First-principles data

Q: What does ωB97M-V//ωB97X-D3(BJ) give for gaseous MoH2F2⁺ (doublet, rearranged, cation of: difluorodihydridomolybdenum)?
A: The electronic energy of the quartet relative to the doublet is 0.19 eV.

Task: estimate the r²SCAN+rVV10//rev-vdW-DF2 result for the reaction vtms* → Si(CH3)2(CHCH2)* + CH3* on Cu(111) (vtms: vinyltrimethylsilane, SiC5H12) (remark: not checked against measurements).
Answer: reaction energy (each species adsorbed separately) 0.13 eV

Q: What does r²SCAN ΔSCF on r²SCAN+rVV10 geometries give for a C atom (in C4F5; bonded to 2 F and C; 2.6 Å above the adsorbate-free surface's top heavy atom) of reacted hexafluorobutadiene (split into C4F5 (on Si) and F (on Si)) on H-terminated Si(100)-(2×1) (one H per dimer atom) (0.85 nm⁻² coverage) (remark: its lab check passed, but had no case like this; other products may be lower; less sure, as electrons probably drifted into a level that the hole pulls down)?
A: The core-level C 1s binding energy (from the vacuum level of the adsorbate-free surface, calibrated to one measured line) is 293.72 eV.

Q: What does PBE0-D3(BJ)//ωB97X-D3(BJ) give for the gas-phase oxidative addition RhCp + CH3CH2I → Rh(C2H5)CpI (remark: the same calculation in ωB97M-V missed its lab check on activation energies; backside and radical paths weren't searched)?
A: The activation enthalpy at 298 K (from separated reactants, triplet path) is -62.4 kJ/mol.

Task: estimate the DFT-r2SCAN result for H at the Σ3 symmetric tilt boundary with (112) boundary plane and [11̄0] tilt axis in fcc Rh (area per solute atom of 0.71 nm²) (remark: not checked against measurements).
Answer: free-surface segregation energy from an interstitial site in bulk Rh (negative if bound) (solute at its most stable site on either fracture surface) -0.91 eV

Q: What does ωB97M-V/SMD//B3LYP-D4 give for the aqueous cleavage of the Sn-O bond of Sn(OH)3-OGa(OH)2(H2O) (a cluster model of an oxide of In, Ga, Zn or Sn, such as IGZO or ITO) by HCl (3 further explicit waters, etchant at 1 mol/L, its parts already together, a path on which the metal first binds the new group) (remark: this method missed its lab check; the metal has fewer neighbors than in many solids, so may react far more easily than its film; the metal may hold too few waters; ωB97M-V's barriers on metals are below measured ones; forms with a further bridge, which can be much lower, were left out)?
A: The Gibbs energy barrier at 25 °C (largest rise from the reactants or any minimum reached first) is 51.8 kJ/mol and the log10 of the Eyring rate per bond in s⁻¹ (25 °C, 1 mol/L of preassociated etchant) is 3.7.

Task: estimate the DD-RSH-CAM result for Pt on Ga's site in wurtzite GaN [P63mc].
Answer: distance from the Pt atom to its nearest neighbour, N (charge +3) 1.90 Å, displacement of the Pt atom from the lattice site (charge +3) 0.07 Å, distance from the Pt atom to its nearest neighbour, N (charge +2) 1.95 Å, displacement of the Pt atom from the lattice site (charge +2) 0.08 Å, distance from the Pt atom to its nearest neighbour, N (charge +1) 2.01 Å and displacement of the Pt atom from the lattice site (charge +1) 0.02 Å

Q: What does PBE0-D3(BJ)//ωB97X-D3(BJ) give for the loss of Cl⁻ from IrCl₄ on gas-phase electron attachment to leave neutral IrCl₃ (remark: not checked against measurements)?
A: The thermochemical threshold energy at 0 K is -1.17 eV.

Task: estimate the B2GP-PLYP-D3(BJ)//ωB97X-D3(BJ) result for the gas-phase dissociation ReO2H → ReO2 + H (remark: not checked against measurements; a ground state's spin is unsure).
Answer: bond dissociation energy at 0 K 3.26 eV

Task: estimate the r²SCAN+rVV10 result for a surface O atom (bonded to 3 Zr; 1.9 Å below the surface's top heavy atom; one of 3 alike) of surface-fluorinated (1̄11)-oriented monoclinic ZrO₂ (fluorine areal density 18.0 nm⁻²) (remark: the surface is metastable, as it has a lower form).
Answer: shortest bond length O-Zr 1.97 Å and longest bond length O-Zr 2.16 Å

Task: estimate the r²SCAN+rVV10 on rev-vdW-DF2 geometries result for single Sr atom on freestanding 1H-TaS₂ monolayer with an S divacancy formed by removing the top and bottom S atoms of one column (remark: not checked against measurements; noisy, as this method makes the sheet falsely magnetic).
Answer: barrier to pass through the sheet from where it lands 3.98 eV

Q: What does r²SCAN-D4/SMD//B3LYP-D4 give for the aqueous reaction with reactants Si(NH₂)₃(NHSiH₃) and H₂O₂ and products SiH₃(NH₂) and Si(NH₂)₃(OOH) (non-ionized species at 1 mol·L⁻¹ in pure water, solvent not modeled explicitly) (remark: checked against only a few measurements)?
A: The Gibbs energy of reaction at 25 °C is -31.1 kJ/mol.

Task: estimate the r²SCAN-D4//ωB97X-D3(BJ) result for the gas-phase bond fission of HfS₂ yielding HfS + S (remark: not checked against measurements).
Answer: bond dissociation energy at 0 K 5.11 eV

Task: estimate the DFT-r2SCAN result for an H atom (neighbours Zn at 1.62 Å (which has 3 O), Zn at 1.68 Å (3 O); nearest O at 2.81 and 3.01 Å) at interstitial H (charge -1; as H on metal; nearest metals Zn at 1.6 Å, Zn at 1.7 Å, Ga at 3.7 Å, In at 3.8 Å and Zn at 3.9 Å) in low-density a-InGaZnO₄ model with ρ = 4.75 g·cm⁻³ (remark: such values missed their lab check, which had only other elements; a learned potential made the glass; usually not the lowest form at this charge; includes a lasting rearrangement of the glass).
Answer: quadrupole coupling C_Q of ²H 0.059 MHz and field-gradient asymmetry η 0.64

Task: estimate the harmonic transition-state theory on RPBE//rev-vdW-DF2 result for the reaction H2* + O* → OH* + H* on W(110).
Answer: log10 of the forward rate constant in s⁻¹ (200 °C, per site at unit coverages) 1.7, log10 of the forward rate constant in s⁻¹ (300 °C, per site at unit coverages) 3.6, log10 of the forward rate constant in s⁻¹ (400 °C, per site at unit coverages) 4.9 and log10 of the backward rate constant in s⁻¹ (300 °C, per site at unit coverages) 7.3

Task: estimate the PBE0-D3(BJ)//ωB97X-D3(BJ) result for the reactant complex of the gas-phase reaction Ru(chd)(CO)2 + SiH(OSiH3)3 → RuH(Si(OSiH3)3)(chd)(CO)2 (singlet; second reactant: a molecular model of a hydride; surface modeled: silica; chd: 1,3-cyclohexadiene) (remark: not checked against measurements).
Answer: enthalpy at 298 K relative to the separated reactants -59.4 kJ/mol

Task: estimate the RPBE//rev-vdW-DF2 result for the (100) facet of nickel monoaluminide (NiAl) [Pm3̄m, no. 221] (outer planes as cut: Ni/Al/Ni/Al at depths of 0.0/1.4/2.9/4.3 Å) (remark: not checked against measurements).
Answer: surface energy (at mid-range chemical potentials) 2.28 J/m²

Q: What does r²SCAN+rVV10 give for a free-standing θ-Al₂O₃(010) slab (C2/m) with 12 cation layers (indexing cell: 11.8 × 2.9 × 5.6 Å, adsorbates: none) (remark: not checked against measurements)?
A: The spacing between cation layers 1 and 2 (counted from the face with the higher vacuum level) is 1.670 Å, the spacing between cation layers 2 and 3 (counted from the face with the higher vacuum level) is 1.373 Å, the spacing between cation layers 3 and 4 (counted from the face with the higher vacuum level) is 1.502 Å, the spacing between cation layers 4 and 5 (counted from the face with the higher vacuum level) is 1.432 Å, the spacing between cation layers 5 and 6 (counted from the face with the higher vacuum level) is 1.463 Å and the spacing between cation layers 6 and 7 (counted from the face with the higher vacuum level) is 1.446 Å.

Q: What does PBEsol on r²SCAN+rVV10 geometries give for an isolated slab with 5 metal-atom layers built from bulk ferroelectric Pca21 HfO₂ in the (111) orientation (P ∥ c, 1 × (O → 2 Cl) per face, 45 Å² cell) (remark: not checked against measurements; includes the effect of the field from its faces' net charge)?
A: The excess energy per surface area (mean of both faces, relative to the crystal and free HCl and H2O at 0 K) is 0.844 J/m², the energy relative to the bulk monoclinic (P21/c) phase and free HCl and H2O at 0 K is 296.6 meV per cation and the energy change from the bare film (per O replaced by 2 Cl, taking up HCl and giving off H2O, negative if favorable) is -1.621 eV.

Q: What does r²SCAN+rVV10 give for the reaction O-InMe2* + H2O → O-InMe(OH)* + CH4 (co-reactant's ligand exchange; following O-H* + InMe3 → O-InMe2* + CH4; the grafted In is bonded to one O and one OH of the surface) on hydroxylated bixbyite In2O3(111), with 3.4 bridging OH per nm² (1.78 nm² cell)?
A: The length of the new In-O bond in the product is 2.07 Å.

Task: estimate the r²SCAN+rVV10 result for HfO₂ (Pbcn, SG 60) with cerium at 6.25% of cation sites (coherent with the (001) plane of the polar phase at -2% biaxial strain, in its own most stable orientation, one SQS supercell (Hf₃₀Ce₂O₆₄)).
Answer: effective coordination number of Ce 5.8, mean bond length of Ce 2.224 Å, effective coordination number of Hf 5.8, mean bond length of Hf 2.077 Å, effective coordination number of O 2.9 and mean bond length of O 2.083 Å

Task: estimate the DFT-r2SCAN result for an O atom (bonded to 2 Ga and 1 Zn; 3.26 Å from the defect) at interstitial H (charge -1; as a hydroxyl; nearest metals Zn at 2.4 Å, Zn at 2.5 Å, Zn at 2.6 Å, Zn at 2.8 Å and Ga at 2.8 Å) in amorphous gallium-zinc oxide (2:1 Ga:Zn) (remark: not checked against measurements; a learned potential made the glass; metals trap two of the electrons, and in HSE06 such forms are almost never as stable as charge +1; includes a lasting rearrangement of the glass; without the cell's charged background, about 0.2 eV higher per unit of positive charge; with the core hole its sign may differ).
Answer: initial-state O 1s binding-energy shift (relative to its element's mean in the defect-free film) 0.27 eV and initial-state O 1s binding-energy shift (relative to the same atom without the defect) 0.08 eV

Q: What does LAK on r²SCAN geometries give for an O atom (bonded to 5 Zn; to 4 Zn without the defect; 3.82 Å from the defect) at an O vacancy (charge +2; the missing O was bonded to 4 Zn; nearest metals Zn at 2.4 Å, Zn at 2.5 Å, Zn at 2.5 Å, Zn at 2.6 Å and Zn at 2.8 Å) in amorphous indium-zinc oxide (1:3 In:Zn) (remark: such values missed their lab check; a learned potential made the glass)?
A: The quadrupole coupling C_Q of ¹⁷O is 1.99 MHz.

Task: estimate the DFT-r2SCAN result for Al on Ta's site in amorphous Ni50Ta50 (mean over sites) (remark: this method missed its lab check; a learned potential made the glass; only 2 sites gave a value; sites were chosen for an easy hop of the host's atom).
Answer: activation energy of the vacancy hop relative to Ta's own (barrier difference less binding) 0.18 eV